According to optB86b-vdW, PdNiGe2 [Pmn21] (-2.4% biaxial strain in the (010) plane) has an electronic DOS in a window of about ±0.2 eV centered on the Fermi energy of 0.277 states/eV per atom, an E_strain of 7.029 meV per atom and an average in-plane normal stress (+ tensile, − compressive) of -3.144 GPa.

According to DFT-r2SCAN, ordered Pt₂Ge₀.₅Si₀.₅ [#12] (at 1.5 GPa) has an electronic DOS in a window of about ±0.2 eV centered on the Fermi energy of 0.235 states/eV per atom.

According to revTPSS, TiTaVSi₆ [#3] (+3% uniaxial strain along [010]) has an electronic DOS in a window of about ±0.2 eV centered on the Fermi energy of 0.322 states/eV per atom.

At the DFT (LDA) level, Ag₂CuSn [#31] (-0.8% biaxial strain in the (100) plane) shows an electronic DOS in a window of about ±0.2 eV centered on the Fermi energy of 0.259 states/eV per atom.

According to DFT (LDA), AlB2-type TaB2 [P6/mmm] (-0.75% biaxial strain in the (0001) plane) has an electronic DOS in a window of about ±0.2 eV centered on the Fermi energy of 0.306 states/eV per atom, a mean Fermi velocity ⟨v_F⟩ of 9.302 10⁵ m/s, an E_strain of 1.820 meV per atom and an average in-plane normal stress (+ tensile, − compressive) of -4.602 GPa.

At the DFT-PBEsol level, Co₂PBr [#187] (-1.5% biaxial strain in the (0001) plane) (remark: doubtful) shows an electronic DOS in a window of about ±0.2 eV centered on the Fermi energy of 0.458 states/eV per atom.

At the DFT-PBEsol level, HfNb₃Si₄ [#47] shows an electronic DOS in a window of about ±0.2 eV centered on the Fermi energy of 0.463 states/eV per atom.

At the DFT (LDA) level, TiMoCSn [Pmm2] (at 3 GPa) shows an electronic DOS in a window of about ±0.2 eV centered on the Fermi energy of 1.028 states/eV per atom.

According to DFT-PBE, FeBiAsS [#129] has an electronic DOS in a window of about ±0.2 eV centered on the Fermi energy of 0.562 states/eV per atom, a spin polarization ratio near the Fermi energy of -46.14 % and a maximum site-projected spin moment of 2.033 μ_B.

According to DFT-PBE, CrFeAs₂ [#164] (+1.5% biaxial strain in the (0001) plane) has an electronic DOS in a window of about ±0.2 eV centered on the Fermi energy of 0.689 states/eV per atom, a mean Fermi velocity ⟨v_F⟩ of 3.201 10⁵ m/s, a spin polarization ratio near the Fermi energy of 49.74 %, a maximum site-projected spin moment of 2.413 μ_B, an E_strain of 4.588 meV per atom and an average in-plane normal stress (+ tensile, − compressive) of 3.297 GPa.

According to rSCAN, Si3CGe2 [Imm2] has an electronic DOS in a window of about ±0.2 eV centered on the Fermi energy of 0.069 states/eV per atom.

According to DFT (LDA), Ga₄AsN₃ [#8] has an electronic DOS in a window of about ±0.2 eV centered on the Fermi energy of 0.074 states/eV per atom.

According to DFT-PBEsol, Ti2PdZn [P4/mmm] has an electronic DOS in a window of about ±0.2 eV centered on the Fermi energy of 1.054 states/eV per atom and a mean Fermi velocity ⟨v_F⟩ of 2.653 10⁵ m/s.

According to TPSS, AgCu2Ge [Pm] has an electronic DOS in a window of about ±0.2 eV centered on the Fermi energy of 0.271 states/eV per atom.

At the DFT-PBE level, TiNbRu2 [P4/mmm] shows an electronic DOS in a window of about ±0.2 eV centered on the Fermi energy of 0.799 states/eV per atom and a mean Fermi velocity ⟨v_F⟩ of 3.390 10⁵ m/s.

According to DFT-PBEsol, CaZn₂Sb₂ [#164] (at 1.5 GPa) has an electronic DOS in a window of about ±0.2 eV centered on the Fermi energy of 0.050 states/eV per atom.

According to DFT-PBE, ZrSi₃ [#139] (on the lattice of ZrGa3) has an electronic DOS in a window of about ±0.2 eV centered on the Fermi energy of 0.531 states/eV per atom and a mean Fermi velocity ⟨v_F⟩ of 5.323 10⁵ m/s.

At the DFT (LDA) level, Sn₄SiC₃ [#25] (at 1.5 GPa) shows an electronic DOS in a window of about ±0.2 eV centered on the Fermi energy of 0.351 states/eV per atom.

At the DFT (LDA) level, TiTaSi₂ [#47] (on the lattice of TiVSi2) shows an electronic DOS in a window of about ±0.2 eV centered on the Fermi energy of 0.511 states/eV per atom and a mean Fermi velocity ⟨v_F⟩ of 5.323 10⁵ m/s.

According to r2SCAN+D3(BJ), Hf2TiSe4Te2 [P3m1] (+1.6% biaxial strain in the (0001) plane) (remark: doubtful) has an electronic DOS in a window of about ±0.2 eV centered on the Fermi energy of 0.115 states/eV per atom.

At the TPSS level, Ti₂NbMoN₄ [#156] (-0.5% uniaxial strain along [1-100]) shows an electronic DOS in a window of about ±0.2 eV centered on the Fermi energy of 0.635 states/eV per atom.

At the DFT-PBEsol level, TaCoNiSi₂ [#119] shows an electronic DOS in a window of about ±0.2 eV centered on the Fermi energy of 0.642 states/eV per atom.

At the DFT-PBE level, ordered W₀.₅Mo₀.₅O₃ [#123] (at 2.5 GPa) shows an electronic DOS in a window of about ±0.2 eV centered on the Fermi energy of 0.066 states/eV per atom.

At the DFT-PBEsol level, MoSiC2 [P3m1] (remark: doubtful) shows an electronic DOS in a window of about ±0.2 eV centered on the Fermi energy of 0.273 states/eV per atom.